Task: estimate the HSE result for Fe₂Ga₂S₅ in P6₃/mmc.
Answer: calculated direct band gap 1.32 eV

Q: What does HSE give for ordered Mg₀.₅Zn₀.₅SiO₃ in C2/c?
A: The calculated direct band gap is 6.21 eV and the calculated Eg^SOC is 6.01 eV.

Task: estimate the HSE result for Br₄LiSc in P2/m.
Answer: calculated direct band gap 3.63 eV, calculated Eg^SOC 3.46 eV and calculated minimum direct band gap with spin-orbit coupling 3.46 eV

Q: What does r2SCAN+rVV10 give for BF₄ISn in C2/m?
A: The calculated direct band gap is 3.70 eV and the calculated Eg^SOC is 3.34 eV.

Task: estimate the HSE result for BeMgTe₂ in Pmn2₁.
Answer: calculated direct band gap 2.72 eV, calculated Eg^SOC 2.48 eV and calculated minimum direct band gap with spin-orbit coupling 2.48 eV

Q: What does HSE give for PuS₄SiTl in P-1?
A: The calculated direct band gap is 2.82 eV.

Task: estimate the HSE result for Na2TlGdO4 in Fmmm.
Answer: calculated direct band gap 2.21 eV and calculated Eg^SOC 2.17 eV

Task: estimate the HSE result for LiAgPdF5 in C2/c.
Answer: calculated direct band gap 2.66 eV

Q: What does HSE give for PbCrPa2O8 in Cmmm?
A: The calculated direct band gap is 0.79 eV and the calculated Eg^SOC is 0.71 eV.

Q: What does HSE give for Cu₂S₂Se₂SiZn in C2?
A: The calculated direct band gap is 2.06 eV and the calculated Eg^SOC is 2.05 eV.

Q: What does HSE give for CdO₆PdPt₂ in Cmmm?
A: The calculated direct band gap is 2.02 eV, the calculated Eg^SOC is 2.03 eV and the calculated minimum direct band gap with spin-orbit coupling is 2.03 eV.

Q: What does GW (G₀W₀@r2SCAN) give for half-Heusler RhSbTi in F-43m?
A: The calculated direct band gap is 1.93 eV, the quasiparticle weight at the valence band maximum is 0.71, the quasiparticle weight at the conduction band minimum is 0.68, the calculated Eg^SOC is 1.09 eV and the calculated minimum direct band gap with spin-orbit coupling is 1.91 eV.